We ran DD-PBE0 on HSE06 geometries on S on N's site in β-Si3N4 (P63/m) (charge -2, spin 1/2, on the N site with 3 Si at a mean 1.74 Å, about C1 symmetry, nucleus: S with 2 Si at 2.21 to 2.22 Å, part of the defect, 2.21 Å from the atom with the most spin) (remark: this charge is never the stable one) and found that its ³³S quadrupolar coupling constant C_Q is 13.8 MHz and its atomic spin population (Voronoi partitioning) is 0.137 electrons.

We ran r2SCAN on HSE06 geometries on a sulfur dopant on an oxygen site (S_O) in c-indium(III) oxide (charge +3, spin 1/2, about C1 symmetry, nucleus: S with 1 O at 1.59 Å and 3 In at 2.51 to 2.63 Å, part of the defect and with the most spin) (remark: this charge is never the stable one) and found that its ³³S quadrupolar coupling constant C_Q is 41.5 MHz and its atomic spin population (Voronoi partitioning) is 0.391 electrons.

When a lattice vacancy next to substitutional sulfur (V_Si–S_Si) in diamond cubic silicon (charge +1, spin 1/2, about Cs symmetry, nucleus: S with 3 Si at 2.31 to 2.32 Å, part of the defect, 4.03 Å from the atom with the most spin) is calculated with HSE06, the ³³S quadrupolar coupling constant C_Q is 23.2 MHz, the η_Q is 0.01, the atomic spin population (Voronoi partitioning) is 0.008 electrons and the N_p↑ − N_p↓ in the atom's PAW sphere is 0.002 electrons.

When a sulfur dopant on an oxygen site (S_O) in IGZO (P2/m) (Ga and Zn ordered in rows, charge +1, spin 1/2, on the O site with 2 Ga and 2 Zn at a mean 2.03 Å, about Cs symmetry, nucleus: S with 2 Ga at 2.25 Å and 2 Zn at 2.27 to 2.46 Å, part of the defect and with the most spin) is calculated with HSE06 (remark: this charge is never the stable one), the ³³S quadrupolar coupling constant C_Q is -27.2 MHz, the η_Q is 0.28, the atomic spin population (Voronoi partitioning) is 0.567 electrons, the PAW-sphere s spin population of the atom is 0.015 electrons, the N_p↑ − N_p↓ in the atom's PAW sphere is 0.389 electrons and the d-orbital spin population in the atom's PAW sphere is -0.001 electrons.

We ran r2SCAN on HSE06 geometries on a sulfur dopant on an oxygen site (S_O) in monoclinic hafnia (P21/c) (charge +3, spin 1/2, on the O site with 3 Hf at a mean 2.08 Å, about C1 symmetry, nucleus: S with 2 O at 1.70 to 1.98 Å and 3 Hf at 2.49 to 2.84 Å, part of the defect and with the most spin) (remark: this charge is never the stable one; the sign means little, as η is near 1) and found that its ³³S quadrupolar coupling constant C_Q is -49.5 MHz.